Simulation summary

harmonic transition-state theory on rev-vdW-DF2 run on reaction AlH(CH3)2* → Al(CH3)2* + H* on Al-terminated γ-TiAl(110) precovered with 3.7 CH3CH(CH3)O per nm², slab cell with a surface area of 1.37 nm² (remark: this method missed its lab check on clean surfaces' barriers; the layer rearranges into a higher form than its reference, and a lower one may exist; the search may have missed a lower arrangement of the layer; the barrier may be far too high, as the top wasn't joined to the reactant; no saddle, as the path falls straight to the products; further bonds break past the saddle) finished: log10(k_rev/s⁻¹) at 300 °C, per site at unit coverages = 0.1
HSE06 run on O at an interstitial site in low-density amorphous InGaZnO4, ρ = 5.24 g cm⁻³, at a site where it rests at charge 0 as a peroxide ion, with O bonded to Zn at 1.96 Å, Zn at 2.10 Å, In at 2.23 Å, and O bonded to Zn at 2.01 Å, In at 2.32 Å (remark: a learned potential made the glass; not checked against measurements, and a related check on crystals missed; a single hole may be bound too weakly; one site in one model; a lower form exists) finished: effective correlation energy U = -0.88 eV
r2SCAN run on tantalum at the (001) twist boundary (Σ5) of fcc iridium, on Ir sites, solute coverage 2.71 atoms/nm² finished: shortest Ta–Ir interatomic distance = 2.65 Å, net atomic charge of the Ta solute from Bader analysis = 1.78 e, segregation-induced normal expansion of the grain boundary, relative to the undecorated boundary = 0.03 Å
r2SCAN run on cubic diamond (carbon), defect pair of the carbon self-interstitial and a hydrogen interstitial (C(i)–H(i)), charge 0, Cs symmetry, local vibrational mode: the 5th highest of 7, mostly of atoms other than the defect's H and C finished: harm. freq. = 1562 cm-1
HSE06 run on α-alumina [No. 167], defect pair of a carbon-for-aluminum substitution and a gallium-for-aluminum substitution (CAl–GaAl), charge +2, spin 1/2, about C1 symmetry, nucleus: O with 3 Al at 1.86 to 2.02 Å, with the most spin finished: oxygen-17 hyperfine interaction tensor eigenvalue closest to zero = 67.0 MHz, oxygen-17 hyperfine interaction tensor eigenvalue with the middle absolute value = 67.3 MHz, ¹⁷O A-tensor eigenvalue of largest magnitude = -288 MHz, core-polarization contribution to the ¹⁷O isotropic hyperfine coupling constant = 99.3 MHz
harmonic transition-state theory on r²SCAN+rVV10//rev-vdW-DF2 run on reaction Rh(CH2CHCHCH2)(Cp)* → Rh(CH2CHCHCH)(Cp)* + H* on Rh(111) precovered with 10.2 O per nm², slab cell with a surface area of 1.57 nm² (remark: the same calculation in rev-vdW-DF2 missed its lab check on clean surfaces' barriers; an adsorbate's ring lies on the surface, and has nearly left its metal; the slab's lower magnetic state isn't used; may be too fast, as any rise to the separated fragments isn't counted) finished: log₁₀ of the forward rate constant kf (s⁻¹) at 200 °C = -4.8, log₁₀ of the forward rate constant kf (s⁻¹) at 300 °C = -1.4, log₁₀ of the forward rate constant kf (s⁻¹) at 400 °C = 1.0
HSE06 on r²SCAN geometries run on InP [F-43m], ordered alloy with C on 1 of 8 P sites, neutral In8P7C cell of symmetry F-43m, in shear on (111) along [11-2], other stresses relaxed (remark: not checked against measurements; earlier instabilities weren't tested) finished: ideal shear strength τ_max (estimated at the strain where the r2SCAN stress peaks) = 4.69 GPa
HSE06 on r²SCAN geometries run on amorphous In-Zn oxide (In:Zn = 1:5), Zn atom (bonded to 4 O; 3.10 Å from the defect) at interstitial H (charge -1; as a hydroxyl; nearest metals Zn at 2.4 Å, Zn at 2.4 Å, In at 2.6 Å, Zn at 2.7 Å and In at 2.9 Å) (remark: such values missed their lab check; a learned potential made the glass; it may ionize in a larger cell; metals trap two of the electrons, and in HSE06 such forms are almost never as stable as charge +1) finished: C_Q(⁶⁷Zn) = 21.7 MHz
r²SCAN on r²SCAN+rVV10 geometries run on bare GaN(10-10), Cl atom (bonded to Al, and to Ga of the surface) of intact adsorbed AlMe2Cl, coverage 1.01 per nm² (remark: at best metastable, as a reacted form is lower) finished: Bader charge on Cl in the ground state = -0.71 e, QTAIM charge of Cl in the presence of the core hole, including the hole's charge = 0.01 e, ΔN_Bader of the adsorbate (core-hole state minus ground state, overestimates charge transfer) = 0.22
HSE06 run on a regular Si-Si bond with added 2 H near the interface of SiO2 on Si0.75Ge0.25(001) strained to Si, 1.6 Å into the Si0.75Ge0.25 from interface 1 (remark: one site in one model; the defect moves or rebonds away from this site) finished: net spin magnetic moment in charge state +2 = 0.00 μ_B
DD-PBE0 on HSE06 geometries run on monoclinic HfO2 [P21/c], Sc on Hf's site next to a vacancy of O, charge 0, spin 1/2, on the O site with 3 Hf at a mean 2.08 Å, about C1 symmetry, nucleus: Hf with 7 O at 2.05 to 2.25 Å, 3.38 Å from the atom with the most spin (remark: hardly checked against measurements for such a metal; the orbital term is left out, and may be large; the isotropic part lacks core polarization) finished: Hf-177 isotropic HFCC = 16.3 MHz, ¹⁷⁷Hf anisotropic hyperfine parameter b (A∥ = a + 2b) = 0.43 MHz
r²SCAN ΔSCF run on amorphous In-Zn oxide (In:Zn = 1:2), nearest metal to an H on metal at an O vacancy holding one H (charge +1) (remark: not checked against measurements; a learned potential made the glass; some sites include a lasting rearrangement of the glass) finished: site-to-site variation (1σ) in the Zn 2p core-level shift across the 18 sites where the atom in question is Zn = 0.19 eV
HSE06 on r²SCAN geometries run on Ga-Zn-O in the amorphous phase (Ga:Zn at. ratio 1:1), Zn atom (bonded to 5 O; to 4 O without the defect; 3.87 Å from the defect) at an O vacancy holding two H (charge 0; as two H on metals; the missing O was bonded to 2 Ga and 1 Zn; nearest metals Ga at 1.8 Å, Zn at 2.0 Å, Zn at 3.0 Å, Zn at 3.1 Å and Ga at 3.2 Å) (remark: such values missed their lab check; a learned potential made the glass; includes a lasting rearrangement of the glass) finished: C_Q(⁶⁷Zn) = 29.1 MHz
rev-vdW-DF2 run on the reaction MoCl5* → MoCl4* + Cl* on Mo(110) precovered with 10.7 Si per nm², 1.12 nm² cell (remark: this method missed its lab check on clean surfaces' barriers; an adsorbed state may be short-lived; it may split as it lands; no saddle, as the path falls straight to the products) finished: energy barrier of the proposed pathway from the adsorbed reactant = 0.22 eV
HSE06 run on 4H-silicon carbide, defect pair of a phosphorus-for-carbon substitution and a titanium-for-silicon substitution (PC–TiSi), charge-state-specific ground-state geometry (remark: not checked against measurements) finished: relaxation volume at charge +1, Fermi level at the top of the valence band = 15.0 Å³, V_rel (q = +1, EF = CBM) = 15.4 Å³, gradient of formation energy against tensile biaxial strain, (001) plane, charge +1, p-type limit (EF at VBM) = -573 meV/%, dE^f/dε under [100] uniaxial tension, charge state +1, EF = EV = -227 meV/%
RPBE run on Al diffusing along the Σ11 (332)[1-10] STGB of fcc Cu (remark: the same calculation in r2SCAN missed its lab check) finished: Q = E_f + Em along [1-10] (E_f = 0 if no defect must form) = 1.03 eV, Q = E_f + Em along [11-3] (E_f = 0 if no defect must form) = 1.35 eV
B3LYP-D4/C-PCM run on first transition state in the aqueous cleavage of the Si-O bond of SiF3-OSi(OH)3 (a cluster model of SiO2) by water (helped by acetic acid), 3 further explicit waters, etchant at 1 mol/L, associative path; at this point: Si-O forms finished: d(Si–O) for the bond to the leaving group = 1.594 Å, magnitude of the unstable-mode frequency = 141 cm-1, incipient Si–O bond length = 2.261 Å, ∠(forming bond, bond to LG) = 84 degrees
HSE06 run on ZrSiO4 [I41/amd], vacancy of O next to a vacancy of Si, charge -1, spin 1/2, about C1 symmetry, nucleus: Zr with 8 O at 2.07 to 2.28 Å, 2.07 Å from the atom with the most spin (remark: this charge is never the stable one) finished: ⁹¹Zr quadrupole coupling constant CQ = -28.1 MHz, EFG asymmetry (Vxx − Vyy)/Vzz = 0.88, net spin within the atom's Voronoi cell = -0.005 electrons, s-projected spin magnetization within the atom's PAW sphere = -0.001 electrons, local p-channel spin population (PAW-sphere projection) = 0.001 electrons, d contribution to the site's PAW-sphere spin magnetisation = -0.006 electrons
r2SCAN run on amorphous In-Ga oxide (In:Ga = 2:1), O atom (bonded to 4 In; 2.63 Å from the defect) at an O vacancy holding one H (charge -1; as H on metal; the missing O was bonded to 4 In; nearest metals In at 2.1 Å, In at 2.2 Å, In at 2.3 Å, In at 2.4 Å and Ga at 2.7 Å) (remark: not checked against measurements; a learned potential made the glass; it may ionize in a larger cell; metals trap two of the electrons, and in HSE06 such forms are almost never as stable as charge +1; without the cell's charged background, about 0.2 eV higher per unit of positive charge; with the core hole its sign may differ) finished: ΔEB(O 1s, initial state) with respect to the pristine-film O average = -0.35 eV, initial-state O 1s core-level binding energy shift relative to the same atom in the defect-free structure = -0.08 eV
r2SCAN run on amorphous In-Ga oxide (In:Ga = 1:2), Ga atom (bonded to 4 O; to 5 O without the defect; 3.05 Å from the defect) at interstitial H (charge -1; as a hydroxyl; nearest metals In at 2.5 Å, In at 2.5 Å, In at 2.5 Å, Ga at 2.9 Å and Ga at 3.1 Å) (remark: such values missed their lab check; a learned potential made the glass; metals trap two of the electrons, and in HSE06 such forms are almost never as stable as charge +1; includes a lasting rearrangement of the glass) finished: ⁷¹Ga quadrupole coupling constant (C_Q) = 19.5 MHz, electric-field-gradient (EFG) asymmetry η = 0.44
PBE0-D3(BJ) on r²SCAN+rVV10 geometries run on SiN:H (Si-rich, amorphous, H content 13 at.%, model Si52N56H16), one triplet O2 molecule, min.-energy site, 1 cell, d(center–nearest atom) = 2.36 Å in pristine glass, min. contact d(O···H) = 2.46 Å (remark: not checked against measurements; the glass is a bond-switching model; the search can miss sites where the gas takes an electron or reacts) finished: E(host + dissolved gas) − E(host) − E(free gas) = -0.14 eV
HSE06-D3(BJ)//r²SCAN+rVV10 run on InAs(111)B-2×2 free of foreign adsorbates, reaction In(CH3)3(g) → In(CH3)2* + CH3* (dissociative adsorption) at two atoms of one trimer (bare As and bare As), in-plane supercell area 1.92 nm² (remark: r2SCAN+rVV10 missed its lab check on barriers) finished: activation energy with respect to the adsorbed reactant = 1.31 eV, saddle-point energy relative to the separated reactants = 0.44 eV, effective energy barrier (largest climb from any state to any later state on the path) = 1.31 eV
r2SCAN run on wurtzite AlN [P63mc], Ga on Al's site next to interstitial H, charge -1, Cs symmetry, local vibrational mode: the 2nd highest of 3 finished: H→D isotope shift of the defect's harmonic vibrational frequency = -477.8 cm-1, H/D wavenumber ratio in the harmonic approximation on deuteration of the defect = 1.391
PBEsol run on nitrogen interfacial diffusion at the coincidence-lattice interface of Rh(111) against O-terminated SiO2 α-quartz (0001), 13:4 lattice match, 13.9° rotation, strains of -1.5% and -1.5% in SiO2 (remark: the same calculation in r2SCAN missed its lab check; an idealized interface; some host atoms leave their sites in the lowest form) finished: segregation energy referenced to the solute's lowest-energy site in bulk Rh (negative values favor segregation) = -0.83 eV
r²SCAN+rVV10 + harmonic transition-state theory on rescaled r²SCAN geometries and vibrations run on rhenium [No. 194], migration of the fluorine interstitial, along [001], the fastest diffusion direction, p(HF) = p(H2) = 1 bar, assuming a dilute solution and no compound formation (remark: not checked against measurements; reaching this path from the most stable site may cost more) finished: log10 permeability in atoms/(m·s) at 100 °C = -56.3, log10 permeability in atoms/(m·s) at 400 °C = -23.5, log10 permeability in atoms/(m·s) at 800 °C = -8.3
CCSD(T) with measured sublimation enthalpies run on reaction Ru(C2H5)Cp(CO)2(g) + 71/8 O2(g) → Ru(s) + 9 CO2(g) + 13/4 H2(g) + 7/4 H2O(g) finished: ΔH_298K for the reaction = -38.48 eV
ωB97M-V/SMD//B3LYP-D4 run on aqueous-phase scission of the silicon–germanium bond in SiH(GeH3)F-GeH3 (a molecular model for SiGe) by HF, extra explicit waters: 3, etchant: 1 M, mechanism: associative (remark: this method missed its lab check; the change with temperature is unreliable; ωB97M-V's barriers for Ge and SiGe are far above those from measured etch rates) finished: per-bond log10 TST rate (rate in s⁻¹) for 1 M etchant at T = 80 °C = 0.7
r2SCAN run on beta-gallium oxide, defect pair of an aluminum-for-gallium substitution and a hafnium-for-gallium substitution (AlGa–HfGa), q = +1, 6-fold coordinated Ga site, host Ga–O bond lengths 1.94–2.07 Å finished: Bader partial charge q on one oxygen atom lying 1.2 Å from the defect center = -1.39 e, Bader partial charge q on one oxygen atom lying 1.4 Å from the defect center = -1.40 e, ⟨q_Bader⟩ over 2 O atoms at 2.4 Å from the defect centre = -1.39 e, ⟨q_Bader⟩ over 2 O atoms at 2.6 Å from the defect centre = -1.31 e, Bader partial charge q on one gallium atom lying 2.8 Å from the defect center = 2.00 e, Bader partial charge q on one gallium atom lying 3.0 Å from the defect center = 1.92 e
BEEF-vdW on rescaled rev-vdW-DF2 geometries run on subsurface interstitial F under the Si-terminated ZrSi2(021) surface, axes c < a < b, 1.6 F atoms/nm², most stable site up to 2.58 Å deep (remark: the same calculation in rev-vdW-DF2 missed its lab check on pure metals) finished: fluorine incorporation energy for μ_F = E(HF) − ½ E(H2) (gas-phase references, negative if exothermic) = 1.22 eV, E_rel with respect to F_ads = 2.61 eV
rev-vdW-DF2 run on bare Al(111) surface, ordered monolayer of C6H6O (R-OH → RO* + ½ H2, R = phenyl), coverage 4.15 molecules nm⁻², 2 per surface cell (remark: this kind of calculation missed its lab check; such tilts were far too large) finished: average angle between the molecular tails and the surface normal = 17 degrees
HSE06 run on Zr substituting for Mo next to O substituting for S in free-standing single-layer 2H-MoS2 (remark: a lower bound, as the guest's own compounds aren't counted; not checked against measurements) finished: energy to form the neutral defect at the Mo-rich limit, taking Zr from its hcp phase and O from gaseous O2 = -3.21 eV, energy to form the neutral defect at the S-rich limit, taking Zr from its hcp phase and O from gaseous O2 = -4.68 eV
DD-RSH-CAM run on c-boron arsenide, cadmium-for-boron substitution (CdB) (remark: not converged with the cell's size; this method missed its lab check) finished: (0/1+) level relative to the valence band maximum = 0.18 eV, (0/1+) level's depth below the conduction band minimum = 1.61 eV, (1-/0) level relative to the valence band maximum = 0.57 eV, (1-/0) level's depth below the conduction band minimum = 1.22 eV